When carbon trapped by the iridium vacancy in iridium monosilicide (space group Pnma, #62) is calculated with PBEsol on rescaled r2SCAN geometries (remark: not checked against measurements), the log10 of the vacancy-to-host-atom ratio at which half of the carbon is trapped at 100 °C is -7.4, the log10 of the vacancy-to-host-atom ratio at which half of the carbon is trapped at 400 °C is -4.2 and the log10 of the vacancy-to-host-atom ratio at which half of the carbon is trapped at 800 °C is -2.7.

We ran rev-vdW-DF2 on the reaction 1/2 Co2(CO)8(g) + 2 SiH4(g) → CoSi2(s) + 4 CO(g) + 4 H2(g) (remark: this method missed its lab check, putting depositions too far uphill) and found that its reaction energy (electronic) is 1.43 eV, its ΔG_rxn (200 °C, each gas at 1 bar) is -2.24 eV, its ΔG_rxn (300 °C, each gas at 1 bar) is -2.94 eV and its ΔG_rxn (400 °C, each gas at 1 bar) is -3.63 eV.

When substitutional fluorine on the oxygen site in normal spinel magnesium aluminium oxide (chemical potentials referenced to the elemental phases) is calculated with r2SCAN with HSE06 band edges (remark: not checked against measurements), the midgap formation energy is -0.17 eV and the q minimizing the formation energy E_f(q) at EF = Eg/2 above the VBM is 1 e.

When the initial uptake of tricarbonyl(trimethylenemethane)ruthenium after the inhibitor bis(dimethylamino)dimethylsilane (100 Pa; a layer with a one-molecule gap in each cell wherever it stays, which leaves SiOCH with none) on bare C54-TiSi2(001) versus methylated amorphous SiO2 (a model of SiOCH), with 2.8 Si-CH3 and 1.4 OH per nm² (precursor supplied at 10 Pa) is calculated with transition-state theory on r2SCAN+rVV10 (no better than guessing on published processes) (remark: this method missed its lab check on sticking probabilities; first steps on ideal surfaces, not a film's selectivity; one patch of a glass that a learned potential made; the slab has a lower form; the slab may have a lower form; this approach missed its lab check on selectivity; uptake on SiOCH may be too low; uptake on TiSi2(001) may be too high), the log10(rate on TiSi2(001) / rate on SiOCH) at 150 °C is 11.0.

We ran DFT (r2SCAN) on aluminium (space group Fm-3m, #225) (uniaxial tension along [100] superimposed on a constant hydrostatic tensile stress of 2 GPa, other stress components relaxed, stress and strain relative to the hydrostatic state) and found that its strain enthalpy at 1% tensile strain is 0.5 meV atom⁻¹, its strain enthalpy at 2.5% tensile strain is 2.8 meV atom⁻¹, its strain enthalpy at 5% tensile strain is 10.7 meV atom⁻¹, its strain enthalpy at 7.5% tensile strain is 23.1 meV atom⁻¹, its strain enthalpy at 10% tensile strain is 39.5 meV atom⁻¹ and its strain enthalpy at 12.5% tensile strain is 59.4 meV atom⁻¹.

We ran r2SCAN-D4//ωB97X-D3(BJ) on the gas-phase dissociative ionization e⁻ + SiMe(CF3) → Si(CF3)⁺ (rearranged) + CH3 + 2 e⁻ (remark: not checked against measurements) and found that its thermochemical onset at 0 K is 9.81 eV.

When a Si dangling bond (backed by three Si, a centre of the Pb family) near the interface of model 3 of the SiO2/Si(001) interface (Si side of interface 1, d = 0.9 Å) is calculated with HISS (remark: one site in one model; shallow levels aren't counted), the equilibrium charge state at EF = E_VBM of Si is 1 e and the thermodynamically stable charge state for EF at the Si CBM is -1 e.

We ran scalar-relativistic LDA on the F + Ru system (two neutral atoms in free space) (lowest-energy electronic solution found, vs. two non-interacting atoms) (remark: not checked against measurements) and found that its energy relative to the separated atoms at R = 1.1 Å is 24.42 eV, its energy relative to the separated atoms at R = 1.2 Å is 12.20 eV, its energy relative to the separated atoms at R = 1.3 Å is 4.274 eV, its energy relative to the separated atoms at R = 1.4 Å is -0.496 eV, its energy relative to the separated atoms at R = 1.5 Å is -3.212 eV and its energy relative to the separated atoms at R = 1.6 Å is -4.637 eV.

When the polar Pca2₁ phase of Hf0.5Zr0.5O2 with 6.25 cat.% Gd and compensating vacancies on 1.56% of O sites (zero external stress, one special quasi-random Hf15Zr15Gd2O63 cell, domain-wall-free switching with interchange of the spacer and polar layers) is calculated with DFT-PBEsol (remark: not checked against measurements), the polarisation switching barrier is 46.0 meV per formula unit, the energy difference between the reversed and initial states at fixed dopant positions is 18.3 meV per formula unit and the c-axis spontaneous polarization, half the polarization change on switching is 48.7 μC/cm2.

We ran optB86b-vdW on 2L BN (parallel stacking, Ab Bc → Ab Ca sliding) (ε_biaxial = +2%, registry given bottom first, anions in caps) (remark: not checked against measurements; sensitive to the choice of valence shells) and found that its shear domain wall energy (Frenkel-Kontorova model) is 0.732 eV/nm, its tensile domain wall energy (Frenkel-Kontorova model) is 1.133 eV/nm and its tensile domain wall width (Frenkel-Kontorova model) is 10.08 nm.

When a free-standing (011) film of 8 cation layers cut from monoclinic (P21/c) HfO2 (with 2 H2O taken up on each face per 37 Å² cell) is calculated with r2SCAN+rVV10 (remark: not checked against measurements), the layer-resolved ECoN averaged over both slab faces, cation layer 1 from the surface is 6.1, the layer-resolved ECoN averaged over both slab faces, cation layer 2 from the surface is 6.7, the layer-resolved ECoN averaged over both slab faces, cation layer 3 from the surface is 6.7 and the layer-resolved ECoN averaged over both slab faces, cation layer 4 from the surface is 6.7.

We ran transition-state theory on r2SCAN+rVV10 on the reaction C6H18NSi2* + H2O → SiMe3(NHSiMe3) + OH* at a full inhibitor layer of hexamethyldisilazane (bound by SiMe3(NHSiMe3) → Si2C6H18N* + ½ H2; 1.9 per nm²) on Ru(0001) (clean surface) (surface cell area 1.57 nm², p = 10 Pa) (remark: this method missed its lab check on layers' densities and losses; the loss may only thin the layer) and found that its log10 of the net rate per site in s⁻¹ at 150 °C, ignoring competing reactions is -2.7, its log10 of the net rate per site in s⁻¹ at 250 °C, ignoring competing reactions is -0.5, its log10 of the net rate per site in s⁻¹ at 350 °C, ignoring competing reactions is -0.2 and its log10 of the net rate per site in s⁻¹ at 450 °C, ignoring competing reactions is 0.0.

When a surface O atom (bonded to H and Al, and to Si of the adsorbate; level with the adsorbate-free surface's top heavy atom) beside intact adsorbed Si(nPr)Cl3 on non-crystalline Al2O3 carrying 7.2 OH per nm² of surface (0.90 nm⁻² coverage) is calculated with r2SCAN+rVV10 (remark: one small patch, and a learned potential made the glass; the surface is metastable, as it has a lower form; at best metastable, as a reacted form is lower; a bond of the surface opens), the oxygen–hydrogen bond length is 0.98 Å, the oxygen–aluminum bond length is 1.90 Å and the oxygen–silicon bond distance to the adsorbate is 1.73 Å.

When MoO2Br2 adsorbed on Mo(110) (clean surface) (1.12 nm² periodic slab model) is calculated with r2SCAN+rVV10 (remark: the adsorbed molecule has a nearly broken bond), the molecular adsorption energy, E(surface + molecule) − E(surface) − E(molecule) is -5.66 eV.

When Si–N bond cleavage in Si(CH3)(OH)2-NHSiH3 (a cluster model of SiCN) by HF in aqueous solution (explicit solvation by 3 further H2O, 1 mol dm⁻³ etchant, by an associative mechanism) is calculated with DLPNO-CCSD(T)/CBS//B3LYP-D4 plus ωB97M-V/SMD solvation (remark: this method missed its lab check), the free energy of the pre-reaction complex with respect to the isolated reactants at 25 °C is 37.5 kJ mol⁻¹, the ΔG_TS1 relative to the sum of the isolated reactants (Si–F bond making, T = 25 °C) is 55.4 kJ mol⁻¹, the Gibbs free energy of the intermediate (adduct) relative to the separated reactants at 25 °C is -1.8 kJ mol⁻¹, the ΔG(isolated reactants → transition state 2) for cleavage of the Si–N bond at 25 °C is 6.6 kJ mol⁻¹ and the ΔG of the product complex vs. separated reactants (25 °C) is -33.2 kJ mol⁻¹.

We ran r2SCAN-D4//ωB97X-D3(BJ) on the gas-phase reaction SiCl3(CH2CH2CH3) + cyclo[OSiH2OSiH2OSiH2] → SiCl2(CH2CH2CH3)(OSiH2OSiH2OSiH2Cl) (second reactant: a molecular model of a siloxane ring of three Si; surface modeled: silica) (remark: not checked against measurements) and found that its ΔH_rxn at 298 K is -44.5 kJ mol⁻¹.